{"compound": "zinc-blende GaAs", "space_group": "F-43m, no. 216", "system": "nearest-neighbor Si_As–V_As pair, net spin 1 μB at charge +1 and 0 μB at charge 0", "method": "HISS", "remark": "one charge is never the lowest (negative U); from an extrapolated curve; such values missed their lab check", "ΔE_rel at q = +1, initial geometry q = 0 [eV]": 0.89}
{"compound": "amorphous Ga-Zn oxide (Ga:Zn = 5:1)", "system": "Ga atom (bonded to 4 O; 3.31 Å from the defect) at interstitial H (charge -1; as H on metal; nearest metals Ga at 1.5 Å, Zn at 2.0 Å, Ga at 3.0 Å, Ga at 3.3 Å and Ga at 3.3 Å)", "method": "LAK on r2SCAN geometries", "remark": "such values missed their lab check; a learned potential made the glass; usually not the lowest form at this charge; includes a lasting rearrangement of the glass", "⁷¹Ga quadrupole coupling C_Q (eQV_zz/h) [MHz]": -16.8}
{"compound": "α-AlF₃(01-12) at its sixfold-coordinated site", "system": "reaction Al* + 3 F* + 2 CH3COOH(g) → Al vacancy + AlF(CH3COO)2(g) + 2 HF(g) at a top Al atom (originally bonded to 6 F), 1.92 nm² cell", "method": "rev-vdW-DF2//r2SCAN+rVV10", "remark": "r2SCAN+rVV10 missed its lab check on which materials etch", "overall reaction energy, normalised to the number of atoms removed [eV]": 4.52}
{"compound": "Al₇GaN₈", "space_group": "Cm, no. 8", "system": "Nb_Al, an ordered alloy, on the 4b site with 4 N neighbours at a mean 1.89 Å", "method": "DD-RSH-CAM", "upper limit of the stable charge-state range [e]": 2, "lowest stable net charge [e]": -1}
{"compound": "CaAl₂", "space_group": "Fd-3m, no. 227", "system": "nearest-neighbor Nᵢ–V_Ca pair", "method": "DFT-r2SCAN", "remark": "a host atom left its site as it relaxed", "point-defect relaxation volume from a 192-site supercell calculation [Å^3]": -1.3, "shortest defect–Al distance [Å]": 1.91, "N defect to vacant-site-center distance [Å]": 2.05, "Bader charge on the N point-defect atom [e]": -2.54}
{"compound": "non-crystalline In–Ga–Zn oxide with [In]:[Ga]:[Zn] = 2:1:3", "system": "O atom (neighbours Ga at 1.85 Å (which has 4 O), Zn at 2.06 Å (3 O), In at 2.12 Å (5 O), Zn at 2.16 Å (4 O); 2.47 Å from the defect) at an O vacancy (charge 0; the missing O was bonded to 1 Ga and 2 Zn; nearest metals Ga at 1.4 Å, Zn at 1.5 Å, Zn at 2.1 Å, Zn at 3.1 Å and In at 3.5 Å), 1 eV broadening, energy scale calibrated to ZnO's measured peak", "method": "r2SCAN with half a core hole", "remark": "not checked against measurements; a learned potential made the glass", "peak absorption cross section at the oxygen K edge (1st peak out of 3) [Mb]": 0.90, "O K-edge absorption cross section at the 2nd of 3 peaks [Mb]": 1.03, "oxygen K-edge X-ray absorption cross section at peak 3 of 3 [Mb]": 0.86}
{"compound": "zircon-type HfSiO₄", "system": "nearest-neighbor La_Hf–La_Hf pair, charge 0, spin 1, about C1 symmetry, nucleus: O with 1 Si at 1.65 Å and 1 Hf at 2.09 Å, with the most spin", "method": "DFT-HSE06", "remark": "the defect's images may have set the spin's place", "oxygen-17 hyperfine interaction tensor eigenvalue closest to zero [MHz]": 18.5, "oxygen-17 hyperfine interaction tensor eigenvalue with the middle absolute value [MHz]": 19.0, "¹⁷O A-tensor eigenvalue of largest magnitude [MHz]": -120, "core spin-polarisation contribution to A_iso(¹⁷O) [MHz]": 39.1}
{"compound": "α-Al₂O₃", "system": "nearest-neighbor N_O–Zr_Al pair, charge +1, spin 1/2, about C1 symmetry, nucleus: O with 4 Al at 1.86 to 1.98 Å, 2.66 Å from the atom with the most spin", "method": "DFT-HSE06", "a_iso(¹⁷O) [MHz]": -3.94, "A_dip(¹⁷O) (A∥ = A_iso + 2A_dip) [MHz]": -3.76, "¹⁷O quadrupolar coupling constant CQ [MHz]": 2.47, "η": 0.46, "Voronoi spin population of the atom [electrons]": 0.019, "s-orbital spin population in the atom's PAW sphere [electrons]": 0.001}